DFT-PBEsol gives Al$_{3}$PAsSb (Cm, #8) a calculated energy band gap of 0.61 eV. SCAN predicts that LaCu$_{2}$P$_{2}$ (I4/mmm, #139) has a calculated energy band gap of 0.00 eV. PBE0 predicts that CaAgPO$_{4}$ (I$\bar{4}$, #82) has a calculated energy band gap of 4.78 eV. OFR2 predicts that WNi$_{2}$ (Immm, #71) has a calculated energy band gap of 0.00 eV.